Computed values

RPBE predicts that tantalum interfacial diffusion at the coincidence-lattice interface of Cu(111) against Si3N4(0001) in its β phase (domain-matched at 9:1 surface unit cells, 0° twist, Si3N4 carrying strains of -0.3% and -0.3%) (remark: the same calculation in r2SCAN missed its lab check; an idealized interface) has an energy change on segregation from the lowest-energy site in bulk Cu (negative if energetically favourable) of -0.77 eV. DFT-r2SCAN gives the Σ3 (111)[1-10] STGB in RuAl (CsCl structure) (loaded normal to the GB at 0 K, lateral dimensions fixed, 28-site bicrystal, minimum width 4.2 Å, GB spacing 12 Å, 450 eV cutoff, strain relative to the clean bicrystal length, tension positive) (remark: not fully relaxed) a normal traction at 17.25% strain of 19.1 GPa and a normal traction at 18% strain of 18.3 GPa. optB88-vdW//rev-vdW-DF2 gives the splitting of surface-bound IrF6 into surface-bound IrF5 and F on the Al/Ir-terminated (110) face of IrAl already carrying 3.9 adsorbed aluminum atoms per square nanometer (1.02 nm² surface supercell) (remark: the same calculation in rev-vdW-DF2 missed its lab check on clean surfaces' barriers; an adsorbed state may be short-lived; it may split as it lands; only an estimate, as no saddle converged; the top lies below the separated reactants or products) an activation energy from the adsorbed reactant of -0.10 eV. ωB97X-D3(BJ) gives the gas-phase abstraction Nb((CH3)3CN)(N(CH3)2)3 + CH3 → Nb((CH3)3CN)(CH3NCH2)(N(CH3)2)2 + CH4 a Hirshfeld charge of Nb in the first product of 0.78 e, a d(C–H) of the new bond in the second product of 1.10 Å, a C–H Mayer bond order in the second product (new bond) of 1.00 and a C Hirshfeld charge (product 2) of -0.17 e.